## MoTe2 (space group Pmn21), no spin
r2SCAN+D4 results
density ρ: 7.40 g/cm3
density of states at the Fermi level: 0.207 per eV per atom
experiment: MoTe2 (P63/mmc): density = 7780 kg/m³